crystal & symmetry & case & theory & cell volume per atom [A^3/atom] \\
\hline
Sr₄Au₄AsPBi₂ & P3m1 & - & DFT-r2SCAN & 27.2 \\
VSnS₂Se₂ & Pm & (100) plane strained biaxially by +3% & rev-vdW-DF2 & 22.5 \\